Simulation summary

compound & system & theory & remark & energy change on reactive adsorption of the gas-phase molecule (negative if exothermic) [eV] \\
\hline
MoF₆/bixbyite-In₂O₃(111) (clean surface) & coverage 0.56 per nm², reacted: split into MoOF5 (with O from the surface, on In) and F (on In), 1 Mo-F bond opened & RPBE-D3//r2SCAN+rVV10 & not checked against measurements; other products may be lower & -3.09 \\
XeF₂ adsorbate on the clean (111) surface of aluminum & coverage 0.91 per nm², reacted: split into Xe (unbound) and 2 × F (on Al), 2 Xe-F bonds opened & vdW-DF2 & the same calculation in r2SCAN+rVV10 missed its lab check & -7.48 \\